1. H abstraction from H2O* forming OH* and H* on Ru(10-15) functionalized with 1.8 acac per nm², 1.69 nm² cell, acac: acetylacetonate: RPBE//rev-vdW-DF2 (remark: the barrier may be far too high, as the path may not begin at the reactant's lowest pose) activation energy from the adsorbed reactant 1.08 eV, transition-state energy relative to the separately adsorbed products 1.65 eV
2. *CH2OH → *CHOH + *H over Mo(111): RPBE//rev-vdW-DF2 activation energy from the adsorbed reactant 0.67 eV
3. reaction Ir(MeCp)(chd)* → Ir(MeCp)* + chd* on Ir(211), chd: 1,3-cyclohexadiene: RPBE//rev-vdW-DF2 (remark: DFT didn't follow the whole path; an earlier saddle may be higher) activation energy from the adsorbed reactant 0.52 eV, transition-state energy relative to the gas-phase reactant -1.43 eV
4. CH3CHCHC* → CH2CHCHC* + H* on Al/Ni-terminated NiAl(110): rev-vdW-DF2 (remark: this method missed its lab check) activation energy from the adsorbed reactant 0.90 eV
5. formation of MoO2N* and HCl* from MoO2(HCl)N* on the Mo/N-terminated (001) facet of β-phase Mo2N: RPBE//rev-vdW-DF2 (remark: only an estimate, as no saddle converged; further bonds break past the saddle; the top lies below the separated reactants or products) activation energy from the adsorbed reactant -0.02 eV
6. reaction Rh(EtCp)(CO)* → Rh(EtCp)* + CO* on Rh(111): optB88-vdW//rev-vdW-DF2 (remark: the same calculation in rev-vdW-DF2 missed its lab check) activation energy from the adsorbed reactant 0.10 eV
7. SiCl2I* → SiClI* + Cl* on Ni/Si-terminated NiSi(111): RPBE//rev-vdW-DF2 activation energy from the adsorbed reactant 0.26 eV
8. decomposition of adsorbed CHCCHCHC to adsorbed CCHCHC and adsorbed CH on the Co(0001) surface: RPBE//rev-vdW-DF2 activation energy from the adsorbed reactant 1.33 eV
9. CNH2* → CNH* + H* on the Al-terminated θ-CuAl2(001) surface: r2SCAN+rVV10//rev-vdW-DF2 (remark: the same calculation in rev-vdW-DF2 missed its lab check) activation energy from the adsorbed reactant 1.37 eV
10. MoO(OH)Br2* → MoOBr2* + OH* on Si-terminated tetragonal MoSi2(112): r2SCAN+rVV10//rev-vdW-DF2 (remark: the same calculation in rev-vdW-DF2 missed its lab check; the surface itself rearranges) activation energy from the adsorbed reactant 0.12 eV